Q: What does r2SCANh give for C2F3N in Cmc21 (at 3 GPa)?
A: The calculated bandgap energy is 8.35 eV.

Q: What does DFT-PBEsol give for plutonium diselenide in P4/nmm, No. 129 (biaxially strained by +1% in the (001) plane)?
A: The magnetic moment is 1.64 Bohr magnetons per atom.